First-principles data

formula & space group & functional & result \\
\hline
La3Au3Bi4 & I-43d & r2SCAN+rVV10 and r2SCAN & highest longitudinal piezoelectric constant e 0.45 C m⁻²; longitudinal d_max 5.5 pC/N; maximum shear piezoelectric charge constant 9.5 pC/N; abs(dh) 0.0 pC/N; max. longitudinal piezo voltage constant g 18.1 mV m/N; maximum thickness-mode electromechanical coupling coefficient k_t² 0.5 % \\
AgVP2Se6 & P1 & r2SCAN+rVV10 and HSE06 & highest longitudinal piezoelectric constant e 0.19 C m⁻²; longitudinal d_max 3.2 pC/N; maximum shear piezoelectric charge constant 6.0 pC/N; abs(dh) 1.4 pC/N; max. longitudinal piezo voltage constant g 30.1 mV m/N; maximum thickness-mode electromechanical coupling coefficient k_t² 0.4 % \\
stannite copper zinc silicon sulfide & I-42m & DFT-r2SCAN & highest longitudinal piezoelectric constant e 0.12 C m⁻²; longitudinal d_max 1.2 pC/N; maximum shear piezoelectric charge constant 2.3 pC/N; abs(dh) 0.0 pC/N; max. longitudinal piezo voltage constant g 14.3 mV m/N; maximum thickness-mode electromechanical coupling coefficient k_t² 0.1 % \\
itsiite (Ba2CaSi4B2O14) & - & DFT-r2SCAN & highest longitudinal piezoelectric constant e 0.23 C m⁻²; longitudinal d_max 2.5 pC/N; maximum shear piezoelectric charge constant 4.4 pC/N; abs(dh) 0.0 pC/N; max. longitudinal piezo voltage constant g 38.9 mV m/N; maximum thickness-mode electromechanical coupling coefficient k_t² 0.5 % \\
Mg2MnSe3 & Imm2 & r2SCAN+rVV10 and HSE06 & highest longitudinal piezoelectric constant e 0.24 C m⁻²; longitudinal d_max 5.2 pC/N; maximum shear piezoelectric charge constant 9.2 pC/N; abs(dh) 0.1 pC/N; max. longitudinal piezo voltage constant g 81.2 mV m/N; maximum thickness-mode electromechanical coupling coefficient k_t² 1.1 % \\
vanadyl molybdate & Cm & r2SCAN+U+rVV10 and HSE06 & highest longitudinal piezoelectric constant e 0.49 C m⁻²; longitudinal d_max 11.7 pC/N; maximum shear piezoelectric charge constant 19.3 pC/N; abs(dh) 6.2 pC/N; max. longitudinal piezo voltage constant g 175 mV m/N; maximum thickness-mode electromechanical coupling coefficient k_t² 3.8 % \\
YScCF2 & P3m1 & DFT-r2SCAN & highest longitudinal piezoelectric constant e 0.96 C m⁻²; longitudinal d_max 6.4 pC/N; maximum shear piezoelectric charge constant 12.8 pC/N; abs(dh) 2.8 pC/N; max. longitudinal piezo voltage constant g 21.3 mV m/N; maximum thickness-mode electromechanical coupling coefficient k_t² 1.2 % \\
InGeNbO6 & P4_2nm & DFT-r2SCAN & highest longitudinal piezoelectric constant e 0.77 C m⁻²; longitudinal d_max 3.1 pC/N; maximum shear piezoelectric charge constant 6.8 pC/N; abs(dh) 2.4 pC/N; max. longitudinal piezo voltage constant g 15.5 mV m/N; maximum thickness-mode electromechanical coupling coefficient k_t² 0.9 % \\
Sr3Cr2TiO9 & C2 & r2SCAN+U and PBEsol+U & highest longitudinal piezoelectric constant e 0.27 C m⁻²; longitudinal d_max 1.1 pC/N; maximum shear piezoelectric charge constant 2.4 pC/N; abs(dh) 0.3 pC/N; max. longitudinal piezo voltage constant g 1.8 mV m/N; maximum thickness-mode electromechanical coupling coefficient k_t² 0.0 % \\
CuIn3Se5 & P1 & r2SCAN+rVV10 and r2SCAN & highest longitudinal piezoelectric constant e 0.34 C m⁻²; longitudinal d_max 6.1 pC/N; maximum shear piezoelectric charge constant 10.1 pC/N; abs(dh) 2.2 pC/N; max. longitudinal piezo voltage constant g 57.8 mV m/N; maximum thickness-mode electromechanical coupling coefficient k_t² 1.5 % \\
InAlS3 & Cmc21 & r2SCAN+rVV10 and r2SCAN & highest longitudinal piezoelectric constant e 0.34 C m⁻²; abs(dh) 0.9 pC/N; maximum thickness-mode electromechanical coupling coefficient k_t² 0.9 %; largest thin-film piezoelectric coefficient e31,f 0.21 C m⁻²; largest energy harvesting figure of merit e31,f²/ε 0.47 GPa \\
Ag2In2Te3S & C2 & r2SCAN+rVV10 and r2SCAN & highest longitudinal piezoelectric constant e 0.21 C m⁻²; longitudinal d_max 4.9 pC/N; maximum shear piezoelectric charge constant 10.3 pC/N; abs(dh) 2.2 pC/N; max. longitudinal piezo voltage constant g 45.4 mV m/N; maximum thickness-mode electromechanical coupling coefficient k_t² 0.6 % \\
MgBeTe2 & Pmn2_1 & r2SCAN+rVV10 and r2SCAN & highest longitudinal piezoelectric constant e 0.10 C m⁻²; longitudinal d_max 2.4 pC/N; maximum shear piezoelectric charge constant 2.7 pC/N; abs(dh) 0.7 pC/N; max. longitudinal piezo voltage constant g 34.6 mV m/N; maximum thickness-mode electromechanical coupling coefficient k_t² 0.2 % \\
LaInGeS4 & P2_1 & r2SCAN+rVV10 and r2SCAN & highest longitudinal piezoelectric constant e 0.17 C m⁻²; longitudinal d_max 6.8 pC/N; maximum shear piezoelectric charge constant 16.7 pC/N; abs(dh) 3.3 pC/N; max. longitudinal piezo voltage constant g 41.5 mV m/N; maximum thickness-mode electromechanical coupling coefficient k_t² 0.3 % \\
metanatrolite (Na2Al2Si3O10) & C2 & DFT-r2SCAN & highest longitudinal piezoelectric constant e 0.25 C m⁻²; longitudinal d_max 4.9 pC/N; maximum shear piezoelectric charge constant 10.8 pC/N; abs(dh) 1.2 pC/N; max. longitudinal piezo voltage constant g 68.4 mV m/N; maximum thickness-mode electromechanical coupling coefficient k_t² 1.1 % \\
MgMn2SnO6 & R3 & r2SCAN+U and HSE06 & highest longitudinal piezoelectric constant e 0.59 C m⁻²; longitudinal d_max 3.6 pC/N; maximum shear piezoelectric charge constant 7.4 pC/N; abs(dh) 1.6 pC/N; max. longitudinal piezo voltage constant g 27.6 mV m/N; maximum thickness-mode electromechanical coupling coefficient k_t² 0.9 % \\